First-principles data

Task: estimate the AMSET without the carriers' screening of phonons (r2SCAN's bands fitted to HSE06's, with spin-orbit coupling) result for Li<sub>2</sub>Ti<sub>2</sub>CoIrSi<sub>2</sub> [I-42d] (temperature: 900, bands: hse06, carriers: holes, doping: 19).
Answer: hole mobility at 900 K (AMSET) 5 cm²/(V s), second-best-axis μ<sub>p</sub> at 900 K computed with AMSET 6 cm²/(V s), fraction of hole scattering due to polar phonons in the pure crystal at 900 K 96 %, intrinsic hole–polar-phonon scattering rate at 900 K 151.4 per ps, AMSET-calculated mobility at 900 K for a hole concentration of 10¹⁹ cm⁻³ 5 cm²/(V s) and σ (p = 10¹⁹ cm⁻³, 900 K, AMSET) 7 S/cm

Task: estimate the AMSET without the carriers' screening of phonons (r2SCAN's bands fitted to HSE06's, with spin-orbit coupling) result for CdSbAs [I212121] (temperature: 900, bands: hse06, carriers: holes, doping: 19).
Answer: hole mobility at 900 K (AMSET) 36 cm²/(V s), second-best-axis μ<sub>p</sub> at 900 K computed with AMSET 45 cm²/(V s), fraction of hole scattering due to polar phonons in the pure crystal at 900 K 97 %, intrinsic hole–polar-phonon scattering rate at 900 K 110.4 per ps, AMSET-calculated mobility at 900 K for a hole concentration of 10¹⁹ cm⁻³ 33 cm²/(V s) and σ (p = 10¹⁹ cm⁻³, 900 K, AMSET) 56 S/cm

Q: What does AMSET without the carriers' screening of phonons (r2SCAN's bands fitted to HSE06's, with spin-orbit coupling) give for YGeSbTe<sub>4</sub> [Pnma] (temperature: 900, bands: hse06, carriers: holes, doping: 19)?
A: The hole mobility at 900 K (AMSET) is 20 cm²/(V s), the second-best-axis μ<sub>p</sub> at 900 K computed with AMSET is 19 cm²/(V s), the fraction of hole scattering due to polar phonons in the pure crystal at 900 K is 89 %, the intrinsic hole–polar-phonon scattering rate at 900 K is 154.5 per ps, the AMSET-calculated mobility at 900 K for a hole concentration of 10¹⁹ cm⁻³ is 19 cm²/(V s) and the σ (p = 10¹⁹ cm⁻³, 900 K, AMSET) is 35 S/cm.

Q: What does AMSET without the carriers' screening of phonons (r2SCAN's bands fitted to HSE06's, with spin-orbit coupling) give for Bi<sub>3</sub>ScS<sub>6</sub> [R-3]?
A: The hole mobility at 900 K (AMSET) is 1 cm²/(V s), the AMSET power factor S²σ at optimal hole doping at 900 K is 4.5 μW/(cm K²), the Seebeck coefficient calculated with AMSET at 900 K and a hole concentration of 10¹⁹ cm⁻³ is 569 μV/K, the ZT_max (p-type, T = 900 K, κ<sub>ph</sub> assumed) is 0.36, the second-best-axis μ<sub>p</sub> at 900 K computed with AMSET is 1 cm²/(V s) and the intrinsic hole–polar-phonon scattering rate at 900 K is 567.4 per ps.

Task: estimate the AMSET without the carriers' screening of phonons (r2SCAN's bands fitted to HSE06's, with spin-orbit coupling) result for Cu₂ZnTiTe₄ [P-42m] (temperature: 900, bands: hse06, carriers: holes, doping: 19).
Answer: hole mobility at 900 K (AMSET) 24 cm²/(V s), second-best-axis μ<sub>p</sub> at 900 K computed with AMSET 34 cm²/(V s), fraction of hole scattering due to polar phonons in the pure crystal at 900 K 89 %, intrinsic hole–polar-phonon scattering rate at 900 K 84.7 per ps, AMSET-calculated mobility at 900 K for a hole concentration of 10¹⁹ cm⁻³ 19 cm²/(V s) and σ (p = 10¹⁹ cm⁻³, 900 K, AMSET) 31 S/cm